formula, symmetry, case, method, remark, result
NaHg2, P6/mmm, r2SCAN structure, PBEsol + Boltzmann transport with a constant mean free path, the same calculation in r2SCAN missed its lab check; the lattice has imaginary phonons at 295 K in one or more functionals, Hall carrier concentration nH at 295 K (from the magnitude of the mean RH) 28.9 ×10²² cm⁻³; Hall mobility per nm of mean free path at 295 K 0.165 cm2/V·s
a regular Si-Si bond near the interface of SiO2 on Si0.75Ge0.25(001) strained to Si, -, "1.6 Å into the Si0.75Ge0.25 from interface 1, total charge 0, reaction: among the atoms of Si-Si + H2O, a step that breaks Si-Si and O-H and forms Si-O, Si-H and Si-O", HSE06 + transition-state theory with a kT/h prefactor, one path at one site in one model; a more direct path may be much lower; not checked against measurements, "lg(kf/s⁻¹), ZPE-corrected, at 125 °C -17.0; lg(kf/s⁻¹), ZPE-corrected, at 400 °C -4.6; log10(k_rev/s⁻¹) with zero-point energy correction at 125 °C -14.5; log10(k_rev/s⁻¹) with zero-point energy correction at 400 °C -3.1"
hydroxylated monoclinic ZrO2(-111) with 4.5×10¹⁴ cm⁻² bridging OH groups, -, "reaction O-H* + Hf(NMe2)4 → O-Hf(NMe2)3* + HNMe2 (first ligand exchange), 1.33 nm² cell", transition-state theory on rev-vdW-DF2//r2SCAN+rVV10, r2SCAN+rVV10 missed its lab check on barriers, "base-10 logarithm of the rate constant (s⁻¹) at 100 °C, with the adsorbed state as the initial state 11.0; base-10 logarithm of the rate constant (s⁻¹) at 200 °C, with the adsorbed state as the initial state 11.4; base-10 logarithm of the rate constant (s⁻¹) at 300 °C, with the adsorbed state as the initial state 11.7; base-10 logarithm of the rate constant (s⁻¹) at 400 °C, with the adsorbed state as the initial state 11.9"
2D Ga2Se3 monolayer of the α-In2Se3 structure type, -, uniform polarization reversal at fixed lattice, DFT (PBEsol), not checked against measurements, switching barrier 81.69 meV per 5-atom cell
"amorphous mixed oxide of indium, gallium and zinc in the atomic proportions 1:1:4", -, "O atom (of a hydroxyl; neighbours Ga at 1.88 Å (which has 4 O), Zn at 2.05 Å (5 O), Zn at 2.24 Å (5 O); H at 1.010 Å; 1.01 Å from the defect) at interstitial H (charge +1; as a hydroxyl; nearest metals Zn at 2.3 Å, Ga at 2.4 Å, Ga at 2.7 Å, Zn at 2.8 Å and Zn at 3.2 Å), 1 eV broadening, energy scale calibrated to ZnO's measured peak", r2SCAN with a full core hole, such values missed their lab check; a learned potential made the glass; includes a lasting rearrangement of the glass, "E_onset (O K-edge, σ = 0.25 Mb) 534.00 eV; intensity-weighted mean energy of the O K-edge absorption (528–548 eV) 539.72 eV; O K-edge XANES peak energy (peak 1 of 2) 538.0 eV; photon energy of O K-edge absorption peak 2 of 2 540.3 eV"
cubic diamond (C), -, "divacancy (V_C–V_C), charge +1, spin 1/2, about Cs symmetry, nucleus: C with 3 C at 1.49 to 1.51 Å, with the most spin, mean of 2 alike", hybrid DFT (HSE06), may be spin-contaminated, smallest-magnitude principal value of the ¹³C hyperfine tensor 111 MHz; ¹³C hyperfine tensor eigenvalue with the second-largest absolute value 112 MHz; principal ¹³C hyperfine coupling constant of largest magnitude 246 MHz; core polarisation term of the ¹³C isotropic HFCC -51.0 MHz
adsorbed SiI2N(C(CH3)(NCH3))(CH3) on the Si-terminated CoSi2(111) surface, -, -, r2SCAN+rVV10//rev-vdW-DF2, the same calculation in rev-vdW-DF2 missed its lab check, "formation energy, gas references CH4, NH3, SiH4, HI and H2 0.54 eV"
the gas-phase dissociative ionization e⁻ + AlH3(thf) → AlH3 + THF⁺ + 2 e⁻, -, thf: tetrahydrofuran, PBE0-D3(BJ)//ωB97X-D3(BJ), not checked against measurements, 0 K thermochemical threshold energy 10.09 eV
amorphous SiO2 with 4.1 OH per nm², -, "reaction O-H* + Ta(NMe2)5 → O-Ta(NMe2)4* + HNMe2 (Ta(NMe2)5 = pentakis(dimethylamido)tantalum) at a full inhibitor layer of bis(dimethylamino)dimethylsilane (bound by SiMe2(NMe2)2 + H* → SiC4H12N* + C2H7N; 2.1 per nm²), less one molecule per cell,, 1.45 nm² cell", optB88-vdW//r2SCAN+rVV10, not checked against measurements; one patch of a glass that a learned potential made; the reference layer relaxed to a lower form; the slab has a lower form, "transition-state energy relative to the separated reactants -0.78 eV; ETS − EIS, with the adsorbed state as initial state (IS) 0.43 eV; change in transition-state energy due to the inhibitor (inhibited − uninhibited, most favorable site on each) 0.68 eV; reaction energy before product desorption, relative to the separated reactants -1.37 eV; overall energy change of reaction from isolated reactants to isolated products -0.75 eV"
gas-phase reaction CH3CHNC(CH3)NC(CH2)CH3 → CH3C(CH2)NCCH3 + CH3CHN, -, -, ωB97M-V//PBE0-D3(BJ), not checked against measurements, "heat of reaction, ΔH, at 298 K 330.1 kJ mol⁻¹"
"free-standing Al2O3(001) (θ parent phase, C2/m, thickness of 6 cation layers)", -, "indexed on a 11.8 × 2.9 × 5.6 Å cell, 2×1 cell, with 2 NH3 taken up on each face per 34 Å² cell", r2SCAN+rVV10, not checked against measurements; sensitive to the arrangement of H, "magnitude of the vacuum-level offset between the two faces 0.00 eV; IE shift vs. bare film (from bulk Ev, avg. of both faces) -2.03 eV"
NiCl2 surface with (10-14) orientation, -, "ligand transfer Cl* + Si(CH3)3(NMe2) → NMe2* + SiCl(CH3)3, which hands NMe2 to a top Ni atom (originally bonded to 5 Cl), 1.44 nm² cell", r2SCAN+rVV10, its electronic state is in doubt, atomic charge of the reacting Ni atom at the transition state from Bader analysis 1.08 e; atomic charge of the reacting Cl atom at the transition state from Bader analysis -0.68 e; atomic charge of the reacting Si atom at the transition state from Bader analysis 2.85 e; atomic charge of the reacting N atom at the transition state from Bader analysis -1.08 e
"SiC (4H polytype, (0001) surface, one OH bound to each top Si)", -, "MoCl5 adsorbed, 0.98 nm² cell", transition-state theory on optB88-vdW//r2SCAN+rVV10, not checked against measurements; on the hexagonally stacked one of this polytype's two terraces, "lg(k_des/s⁻¹), molecular desorption, T = 150 °C 11.0; lg(k_des/s⁻¹), molecular desorption, T = 250 °C 12.1; lg(k_des/s⁻¹), molecular desorption, T = 350 °C 12.9"
bare (111)-oriented copper surface, -, "C atom (in C6H15InN; bonded to 3 H and In) of reacted (3-dimethylaminopropyl)dimethylindium (split into C6H15InN (on Cu) and CH3 (on Cu)), coverage 1.14 per nm²", RPBE ΔSCF on r2SCAN+rVV10 geometries, "its lab check passed, but had no case like this; other products may be lower", C 1s XPS peak position on a Fermi-referenced binding-energy scale calibrated with one measured line 283.44 eV
gaseous IrCl3, -, -, PBE0-D3(BJ), -, magnitude of the dipole moment 0.98 D; HOMO eigenvalue -7.67 eV; theoretical HOMO-LUMO energy gap 3.01 eV; ZPVE 9.3 kJ mol⁻¹; standard-state entropy at 298 K 354 J/(mol K); harmonic frequency of the strongest IR band 418 1/cm
gaseous CoCp(PH3), -, name: (cyclopentadienyl)(phosphine)cobalt, ωB97X-D3(BJ), -, center-to-ligand d_min(Co–C) 2.121 Å; max. central atom-ligand distance d(Co-C) 2.217 Å; distance between the cobalt and phosphorus atoms 2.169 Å; angle subtended at Co by the cyclopentadienyl ring centre and the P atom 138 deg
"single Al atom on a freestanding hexagonal-phase SiO2 bilayer, pristine", -, -, rev-vdW-DF2 on r2SCAN+rVV10 geometries, not checked against measurements, "permeation barrier across the sheet, referenced to the landing site 1.04 eV"
Ir, Fm-3m, Mg on Ir's site at the top of the slip by 1/6[11-2] on (111), DFT (r2SCAN), -, "Bader charge of Mg at the site nearest the fault plane 1.64 e; nearest-neighbor distance of Mg on the site nearest the fault plane 2.686 Å; QTAIM charge of Mg at a site remote from the fault 1.64 e; distance between Mg and its closest neighboring atom, far from the fault 2.721 Å; defect relaxation volume away from the fault, in the bulk-like region 0.6 Å^3"
Sr_Zn substitutional defect at the 180° DW on (21-30) in wz-ZnO, -, "an IDB* with a kink every 2½ cells, whose step moves those kinks, charge 0, one defect per 89 Å² of wall", LDA on r2SCAN+rVV10 geometries, not checked against measurements, "migration barrier for the domain-wall step through the defect, easier direction 0.409 eV; energy barrier for the domain wall to step through the defect in the harder direction 0.419 eV; overall activation energy for the domain wall to cross the defect, easier direction 0.725 eV; Ea for domain-wall motion past the defect (overall, hard direction) 0.748 eV; domain-wall propagation barrier in the absence of the defect, at equal wall area 0.524 eV"
"Si(100)-(2×1), with one Cl on each dimer atom", -, "etch step (*Ge)SiCl3 + HCl(g) → *GeH + SiCl4(g) (HCl breaking the last Si-Ge back bond; once the site has reacted with 2 Cl2; Ge in place of two of the site's Si neighbours), 1.18 nm² cell", RPBE//r2SCAN+rVV10, not checked against measurements; includes the strain of a crowded layer; other bonds change too, "ΔEr from isolated reactants to desorbed products -4.00 eV; energy of reaction from the isolated reactants to the adsorbed products, without desorption -3.76 eV; desorption energy of the product molecule -0.23 eV"
amorphous In-Ga-Zn oxide (In:Ga:Zn = 1:3:2), -, metal with a share of the trapped electrons at an O vacancy (charge 0), LAK on r2SCAN geometries, "such values missed their lab check, which had only other elements; a learned potential made the glass", "¹¹⁵In NMR quadrupolar coupling magnitude abs(C_Q), averaged over 7 In sites 286 MHz; minimum magnitude of the ¹¹⁵In quadrupolar coupling constant C_Q over 7 In sites 172 MHz; ¹¹⁵In C_Q magnitude (max. of 7 In sites) 389 MHz; site-to-site variation in the absolute ¹¹⁵In quadrupole coupling constant C_Q (1σ, 7 indium sites) 76 MHz"
Sr2Au6Ga3, R-3c, r2SCAN structure, r2SCAN + Boltzmann transport with a constant mean free path, this method missed its lab check, Hall carrier concentration nH at 295 K (from the magnitude of the mean RH) 0.880 ×10²² cm⁻³; Hall mobility per nm of mean free path at 295 K 2.66 cm2/V·s
polar dissociation of an isolated SiF(OH)2 molecule to SiF(OH)⁺ and OH⁻ by electron impact, -, -, ωB97M-V//ωB97X-D3(BJ), not checked against measurements, 0 K thermochemical threshold energy 11.40 eV
cristobalite-like GeSe2, #122, antimony replacing germanium, r2SCAN+rVV10, -, "Q_Bader(Sb), q = +1 1.14 e; Q_Bader(Sb), q = 0 1.01 e; Q_Bader(Sb), q = -1 0.95 e"